O vacancy near the amorphous Al$_2$O$_3$/amorphous InGaZnO$_4$ interface (2.0 Å deep in the a-Al$_2$O$_3$ layer measured from interface 2, bonded to 2 Al) was studied in HISS (remark: one site in one model; one charge is only metastable; the same calculation in HSE06 missed its lab check), where its (+1/0) charge transition level above the VBM of amorphous InGaZnO$_4$ equals 3.57 eV.
oxygen vacancy with incorporated hydrogen near the interface between amorphous SiO$_2$ and the amorphous InGaZnO$_4$ beneath it (3.3 Å into the a-InGaZnO$_4$ from interface 1) was studied in DFT (r2SCAN) (remark: one site in one model; one charge is only metastable; the glass itself may hold the carrier; the passivant doesn't stay bonded at the defect; includes a wider rearrangement of the stack; its depth differs with its charge; the same calculation in HSE06 missed its lab check), where its (+3/+1) charge transition level above the VBM of amorphous InGaZnO$_4$ equals 1.84 eV.
Within hybrid DFT (HSE06), near-interfacial O_i defect in an a-HfO$_2$/a-InGaZnO$_4$ stack (1.8 Å into the amorphous HfO2 from interface 1, bonded to 3 Hf at charge +2, bonded to 1 Ga + 2 Hf + 1 In at charge -2) (remark: one site in one model; the defect moves or rebonds away from this site; not converged with the cell's size; this method missed its lab check) is found to have a (+2/0) charge transition level above the VBM of amorphous InGaZnO$_4$ of 1.59 eV, a conduction band minimum of amorphous InGaZnO$_4$ minus the (+2/0) charge transition level of 1.03 eV, a (+2/0) charge transition level above the VBM of amorphous HfO$_2$ of 1.28 eV and a conduction band minimum of amorphous HfO$_2$ minus the (+2/0) charge transition level of 4.27 eV.